Relaxed structures from a DFT study of COOH adsorbed on Ir(111) precovered with 7.8 CO per nm²

They can include metastable forms and reference structures, such as a clean host or a free molecule. Learned potentials proposed many of the starting structures, and made any amorphous part.

A slab (C9HIr96O10), relaxed in rev-vdW-DF2 with the first 64 atoms held:
116
Lattice="10.9144 0 0 -5.4572 9.4522 0 0 0 27.5" pbc="T T F"
Ir 1.364 0.788 6
Ir 4.093 0.788 6
Ir 6.822 0.788 6
Ir 9.55 0.788 6
Ir 0 3.151 6
Ir 2.729 3.151 6
Ir 5.457 3.151 6
Ir 8.186 3.151 6
Ir -1.364 5.514 6
Ir 1.364 5.514 6
Ir 4.093 5.514 6
Ir 6.822 5.514 6
Ir -2.729 7.877 6
Ir 0 7.877 6
Ir 2.729 7.877 6
Ir 5.457 7.877 6
Ir 0 0 8.228
Ir 2.729 0 8.228
Ir 5.457 0 8.228
Ir 8.186 0 8.228
Ir -1.364 2.363 8.228
Ir 1.364 2.363 8.228
Ir 4.093 2.363 8.228
Ir 6.822 2.363 8.228
Ir -2.729 4.726 8.228
Ir 0 4.726 8.228
Ir 2.729 4.726 8.228
Ir 5.457 4.726 8.228
Ir -4.093 7.089 8.228
Ir -1.364 7.089 8.228
Ir 1.364 7.089 8.228
Ir 4.093 7.089 8.228
Ir 0 1.575 10.456
Ir 2.729 1.575 10.456
Ir 5.457 1.575 10.456
Ir 8.186 1.575 10.456
Ir -1.364 3.938 10.456
Ir 1.364 3.938 10.456
Ir 4.093 3.938 10.456
Ir 6.822 3.938 10.456
Ir -2.729 6.301 10.456
Ir 0 6.301 10.456
Ir 2.729 6.301 10.456
Ir 5.457 6.301 10.456
Ir -4.093 8.665 10.456
Ir -1.364 8.665 10.456
Ir 1.364 8.665 10.456
Ir 4.093 8.665 10.456
Ir 1.364 0.788 12.684
Ir 4.093 0.788 12.684
Ir 6.822 0.788 12.684
Ir 9.55 0.788 12.684
Ir 0 3.151 12.684
Ir 2.729 3.151 12.684
Ir 5.457 3.151 12.684
Ir 8.186 3.151 12.684
Ir -1.364 5.514 12.684
Ir 1.364 5.514 12.684
Ir 4.093 5.514 12.684
Ir 6.822 5.514 12.684
Ir -2.729 7.877 12.684
Ir 0 7.877 12.684
Ir 2.729 7.877 12.684
Ir 5.457 7.877 12.684
Ir 8.203 0.004 14.902
Ir 10.904 0.004 14.907
Ir 1.346 2.363 14.886
Ir 4.103 2.374 14.88
Ir 6.841 2.373 14.907
Ir -2.717 4.719 14.945
Ir -0.016 4.732 14.91
Ir 2.722 4.733 14.905
Ir 5.459 4.708 14.907
Ir -4.077 7.078 14.877
Ir 1.366 7.081 14.902
Ir 4.106 7.086 14.882
Ir -2.726 9.439 14.881
Ir 0.005 9.444 14.882
Ir 9.545 2.351 14.954
Ir -1.362 7.084 14.952
Ir 2.742 1.573 17.014
Ir 5.453 1.567 17.024
Ir 1.371 3.922 17.03
Ir 5.476 6.293 17.018
Ir -4.088 8.654 17.035
Ir 1.365 8.666 17.02
Ir 2.749 6.305 17.076
Ir -1.334 3.926 17.244
Ir 4.11 8.591 17.225
Ir 0.06 1.538 17.298
Ir 8.164 1.519 17.287
Ir 4.047 3.917 17.288
Ir 6.786 3.929 17.266
Ir -2.754 6.333 17.272
Ir 0.053 6.311 17.29
Ir -1.355 8.722 17.3
C 7.997 1.257 19.106
C 0.376 1.367 19.09
C 3.692 3.819 19.102
C -1.252 3.88 19.091
C 6.632 3.909 19.108
C 0.255 6.414 19.125
C -2.941 6.545 19.101
O 3.147 6.748 19.126
C 3.879 7.791 19.058
C -1.307 9.107 19.109
O 7.899 1.074 20.245
O 0.556 1.183 20.228
O 3.43 3.744 20.225
O -1.209 3.837 20.245
O -3.057 6.7 20.241
O 4.399 8.14 20.223
H 4.939 8.955 20.163
O -1.274 9.37 20.235
O 6.531 3.897 20.259
O 0.372 6.505 20.269

A slab (C9HIr96O10), relaxed in rev-vdW-DF2 with the first 64 atoms held:
116
Lattice="10.9144 0 0 -5.4572 9.4522 0 0 0 27.5" pbc="T T F"
Ir 1.364 0.788 6
Ir 4.093 0.788 6
Ir 6.822 0.788 6
Ir 9.55 0.788 6
Ir 0 3.151 6
Ir 2.729 3.151 6
Ir 5.457 3.151 6
Ir 8.186 3.151 6
Ir -1.364 5.514 6
Ir 1.364 5.514 6
Ir 4.093 5.514 6
Ir 6.822 5.514 6
Ir -2.729 7.877 6
Ir 0 7.877 6
Ir 2.729 7.877 6
Ir 5.457 7.877 6
Ir 0 0 8.228
Ir 2.729 0 8.228
Ir 5.457 0 8.228
Ir 8.186 0 8.228
Ir -1.364 2.363 8.228
Ir 1.364 2.363 8.228
Ir 4.093 2.363 8.228
Ir 6.822 2.363 8.228
Ir -2.729 4.726 8.228
Ir 0 4.726 8.228
Ir 2.729 4.726 8.228
Ir 5.457 4.726 8.228
Ir -4.093 7.089 8.228
Ir -1.364 7.089 8.228
Ir 1.364 7.089 8.228
Ir 4.093 7.089 8.228
Ir 0 1.575 10.456
Ir 2.729 1.575 10.456
Ir 5.457 1.575 10.456
Ir 8.186 1.575 10.456
Ir -1.364 3.938 10.456
Ir 1.364 3.938 10.456
Ir 4.093 3.938 10.456
Ir 6.822 3.938 10.456
Ir -2.729 6.301 10.456
Ir 0 6.301 10.456
Ir 2.729 6.301 10.456
Ir 5.457 6.301 10.456
Ir -4.093 8.665 10.456
Ir -1.364 8.665 10.456
Ir 1.364 8.665 10.456
Ir 4.093 8.665 10.456
Ir 1.364 0.788 12.684
Ir 4.093 0.788 12.684
Ir 6.822 0.788 12.684
Ir 9.55 0.788 12.684
Ir 0 3.151 12.684
Ir 2.729 3.151 12.684
Ir 5.457 3.151 12.684
Ir 8.186 3.151 12.684
Ir -1.364 5.514 12.684
Ir 1.364 5.514 12.684
Ir 4.093 5.514 12.684
Ir 6.822 5.514 12.684
Ir -2.729 7.877 12.684
Ir 0 7.877 12.684
Ir 2.729 7.877 12.684
Ir 5.457 7.877 12.684
Ir 5.481 0.007 14.902
Ir 9.535 2.348 14.879
Ir 1.358 2.362 14.877
Ir 4.108 2.366 14.879
Ir 0.011 4.734 14.907
Ir 2.724 4.722 14.906
Ir 5.462 4.733 14.886
Ir 8.176 4.725 14.907
Ir -4.085 7.097 14.922
Ir -1.355 7.089 14.882
Ir 1.383 7.08 14.944
Ir 4.095 7.095 14.915
Ir -2.724 9.441 14.872
Ir 2.727 9.444 14.944
Ir 5.456 9.436 14.9
Ir 6.82 2.353 14.954
Ir 0.013 1.577 17.022
Ir 2.727 1.577 17.016
Ir -1.352 3.91 17.02
Ir 4.09 3.92 17.034
Ir 5.489 6.3 17.049
Ir -1.361 8.677 17.014
Ir -0.006 6.276 17.076
Ir -2.67 6.301 17.246
Ir 5.399 1.576 17.294
Ir 8.222 1.597 17.275
Ir 1.35 3.886 17.284
Ir 6.81 3.972 17.267
Ir 2.768 6.252 17.272
Ir 1.341 8.642 17.257
Ir -4.032 8.676 17.306
Ir 4.138 8.654 17.267
C 5.035 1.597 19.108
C 8.353 1.81 19.107
C 1.176 3.609 19.105
C 6.519 4.232 19.067
C 2.93 6.01 19.098
C -1.838 6.292 19.071
O -0.565 6.273 19.134
C 1.219 8.568 19.102
C 4.274 8.632 19.108
C -3.752 8.995 19.101
O 4.789 1.623 20.237
O 1.047 3.404 20.235
O 6.3 4.429 20.191
O 3.044 5.838 20.236
H -3.397 6.3 20.167
O -3.55 9.204 20.222
O 8.421 1.964 20.251
O -2.424 6.335 20.258
O 1.157 8.523 20.254
O 4.36 8.619 20.261

A slab (C9HIr96O10), relaxed in rev-vdW-DF2 with the first 64 atoms held:
116
Lattice="10.9144 0 0 -5.4572 9.4522 0 0 0 27.5" pbc="T T F"
Ir 1.364 0.788 6
Ir 4.093 0.788 6
Ir 6.822 0.788 6
Ir 9.55 0.788 6
Ir 0 3.151 6
Ir 2.729 3.151 6
Ir 5.457 3.151 6
Ir 8.186 3.151 6
Ir -1.364 5.514 6
Ir 1.364 5.514 6
Ir 4.093 5.514 6
Ir 6.822 5.514 6
Ir -2.729 7.877 6
Ir 0 7.877 6
Ir 2.729 7.877 6
Ir 5.457 7.877 6
Ir 0 0 8.228
Ir 2.729 0 8.228
Ir 5.457 0 8.228
Ir 8.186 0 8.228
Ir -1.364 2.363 8.228
Ir 1.364 2.363 8.228
Ir 4.093 2.363 8.228
Ir 6.822 2.363 8.228
Ir -2.729 4.726 8.228
Ir 0 4.726 8.228
Ir 2.729 4.726 8.228
Ir 5.457 4.726 8.228
Ir -4.093 7.089 8.228
Ir -1.364 7.089 8.228
Ir 1.364 7.089 8.228
Ir 4.093 7.089 8.228
Ir 0 1.575 10.456
Ir 2.729 1.575 10.456
Ir 5.457 1.575 10.456
Ir 8.186 1.575 10.456
Ir -1.364 3.938 10.456
Ir 1.364 3.938 10.456
Ir 4.093 3.938 10.456
Ir 6.822 3.938 10.456
Ir -2.729 6.301 10.456
Ir 0 6.301 10.456
Ir 2.729 6.301 10.456
Ir 5.457 6.301 10.456
Ir -4.093 8.665 10.456
Ir -1.364 8.665 10.456
Ir 1.364 8.665 10.456
Ir 4.093 8.665 10.456
Ir 1.364 0.788 12.684
Ir 4.093 0.788 12.684
Ir 6.822 0.788 12.684
Ir 9.55 0.788 12.684
Ir 0 3.151 12.684
Ir 2.729 3.151 12.684
Ir 5.457 3.151 12.684
Ir 8.186 3.151 12.684
Ir -1.364 5.514 12.684
Ir 1.364 5.514 12.684
Ir 4.093 5.514 12.684
Ir 6.822 5.514 12.684
Ir -2.729 7.877 12.684
Ir 0 7.877 12.684
Ir 2.729 7.877 12.684
Ir 5.457 7.877 12.684
Ir 2.715 0.005 14.9
Ir 5.458 0.002 14.876
Ir -1.342 2.348 14.886
Ir 1.378 2.352 14.949
Ir 4.084 2.375 14.902
Ir 6.824 2.37 14.895
Ir -2.718 4.715 14.881
Ir 0.017 4.726 14.901
Ir 2.724 4.722 14.942
Ir 5.464 4.712 14.903
Ir -4.094 7.095 14.874
Ir -1.35 7.093 14.875
Ir 1.37 7.085 14.945
Ir 4.094 7.083 14.889
Ir 2.743 9.437 14.908
Ir -5.444 9.448 14.955
Ir 5.477 1.584 17.029
Ir 8.192 1.573 17.041
Ir -1.359 3.934 17.025
Ir -2.725 6.286 17.018
Ir 5.503 6.285 17.021
Ir -1.358 8.657 17.021
Ir 2.746 6.316 17.079
Ir 4.076 8.604 17.249
Ir 2.779 1.548 17.253
Ir -0.035 1.566 17.269
Ir 6.89 3.925 17.3
Ir 1.357 3.951 17.269
Ir 4.14 3.958 17.27
Ir -0.042 6.316 17.284
Ir -4.07 8.598 17.298
Ir 1.334 8.714 17.262
C 3.008 1.395 19.084
C -0.25 1.538 19.082
C 7.256 3.902 19.111
C 1.337 4.025 19.113
C 4.307 4.093 19.106
C -0.374 6.398 19.102
O 3.108 6.719 19.125
C 3.739 7.83 19.093
C -3.9 8.243 19.102
C 1.134 9.054 19.071
O 3.152 1.298 20.227
O -0.394 1.458 20.238
O 7.528 3.88 20.235
O -0.608 6.473 20.231
O -3.796 8 20.23
O 0.993 9.287 20.196
O 1.331 4.064 20.268
O 4.428 4.189 20.25
O 4.04 8.279 20.294
H 4.463 9.165 20.276
